{"formula": "Sn (100) bonded to MgWO4 (010)", "xc": "r²SCAN+rVV10 with HSE06 band edges", "Schottky barrier height for electrons [eV]": 0.837}
{"formula": "Rh(111) on ZrO2(−111) (baddeleyite structure)", "xc": "r²SCAN+rVV10 with HSE06 band edges", "Schottky barrier height for electrons [eV]": 2.02}
{"formula": "P63/mmc AuSn(0001) on Pbca HfO2(010)", "xc": "r²SCAN+rVV10 with HSE06 band edges", "remark": "this method failed a lab check: a barrier's change between two metals on one substrate", "Schottky barrier height for electrons [eV]": 2.38, "Schottky barrier height for holes [eV]": 3.63}
{"formula": "Ca (110)/AlTaO4 (010) interface", "xc": "r²SCAN+rVV10 with HSE06 band edges", "remark": "this method failed a lab check: a barrier's change between two metals on one substrate", "Schottky barrier height for electrons [eV]": 0.599, "Schottky barrier height for holes [eV]": 4.38}
{"formula": "AuSn (10-11)/YNiSb (100) interface", "xc": "r²SCAN+rVV10 with HSE06 band edges", "remark": "this method failed a lab check: a barrier's change between two metals on one substrate", "Schottky barrier height for electrons [eV]": 0.195, "Schottky barrier height for holes [eV]": 0.206}
{"formula": "Ti3SiC2/Si (111) Schottky contact", "xc": "r²SCAN with HSE06 band edges", "remark": "this method failed a lab check: a barrier's change between two nitrides or other such compounds on Si or Ge", "Schottky barrier height for electrons [eV]": 0.487, "Schottky barrier height for holes [eV]": 0.632}
{"formula": "Al (100)/RuTe2 (110) interface, coincidence cell 3", "xc": "r²SCAN+rVV10 with HSE06 band edges", "remark": "this method failed a lab check: a barrier's change between two metals on one substrate", "Schottky barrier height for electrons [eV]": -0.357, "Schottky barrier height for holes [eV]": 1.06}
{"formula": "Fm-3m Au(110) on Fm-3m Rb2O(111)", "xc": "r²SCAN+rVV10 with HSE06 band edges", "remark": "this method failed a lab check: a barrier's change between two metals on one substrate", "Schottky barrier height for electrons [eV]": 2.03, "Schottky barrier height for holes [eV]": 0.719}
{"formula": "Ir3Ge7 (110)/cubic CdSe (110) interface", "xc": "r²SCAN+rVV10 with HSE06 band edges", "remark": "this method failed a lab check: a barrier's change between two metals on one substrate", "Schottky barrier height for electrons [eV]": 0.0291, "Schottky barrier height for holes [eV]": 1.36}
{"formula": "Mo (110) bonded to LaScO3 (010)", "xc": "r²SCAN+rVV10 with HSE06 band edges", "Schottky barrier height for electrons [eV]": 2.09}
{"formula": "Pt (110)/Li2S (111) interface", "xc": "r²SCAN+rVV10 with HSE06 band edges", "remark": "this method failed a lab check: a barrier's change between two metals on one substrate", "Schottky barrier height for electrons [eV]": 1.79, "Schottky barrier height for holes [eV]": 2.54}
{"formula": "Ni3N (0001)/NaHoS2 (0001) interface", "xc": "r²SCAN+rVV10 with HSE06 band edges", "remark": "this method failed a lab check: a barrier's change between two metals on one substrate; 4f levels left out", "Schottky barrier height for electrons [eV]": 2.79, "Schottky barrier height for holes [eV]": 0.325}
{"formula": "Na/AlP (110) Schottky contact", "xc": "r²SCAN with HSE06 band edges", "remark": "this method failed a lab check: a barrier's change between two contacts on one III–V crystal; this method failed a lab check: a barrier's change between two nitrides or other such compounds on Si or Ge", "Schottky barrier height for electrons [eV]": 0.454, "Schottky barrier height for holes [eV]": 1.80}
{"formula": "LaTe (100)/SiO2 (001) (P41212) interface", "xc": "r²SCAN+rVV10 with HSE06 band edges", "remark": "this method failed a lab check: a barrier's change between two metals on one substrate", "Schottky barrier height for electrons [eV]": 1.64, "Schottky barrier height for holes [eV]": 5.92}
{"formula": "V3B4 (001)/RbYS2 (10-14) interface, coincidence cell 2", "xc": "r²SCAN+rVV10 with HSE06 band edges", "remark": "this method failed a lab check: a barrier's change between two metals on one substrate", "Schottky barrier height for electrons [eV]": 0.698, "Schottky barrier height for holes [eV]": 2.52}
{"formula": "PtCoO2 (0001)/Na4OI2 (001) interface, coincidence cell 2", "xc": "r²SCAN+rVV10 with HSE06 band edges", "remark": "this method failed a lab check: a barrier's change between two metals on one substrate", "Schottky barrier height for electrons [eV]": 1.05, "Schottky barrier height for holes [eV]": 2.68}